DFT results

orthorhombic Sr2TbAlSe5 [Cmc21, no. 36], F substituting for Se (F_Se), at (0, 0.5, 0.91), Wyckoff 4a / hybrid DFT (HSE06) (remark: 4f levels left out) / (1+/0) CTL above the VBM 2.42 eV / (1+/0) CTL below the CBM 0.04 eV
antifluorite Na2Se [Fm-3m], F on Se's site / hybrid DFT (HSE06) / (1+/0) CTL above the VBM 2.66 eV / (1+/0) CTL below the CBM 0.39 eV